According to ωB97X-D3(BJ), gaseous TaCl3(OiPr)2 (name: trichlorodiisopropoxotantalum) has a shortest center-to-ligand Ta-Cl distance of 2.315 Å, a longest Ta–Cl distance from the central atom to a ligand of 2.385 Å, a distance from central Ta to ligand O of 1.840 Å, a minimum bond angle θ(Cl–Ta–Cl) of 88 deg, a maximum Cl-Ta-Cl angle of 178 deg and a smallest Cl–Ta–O valence angle of 87 deg.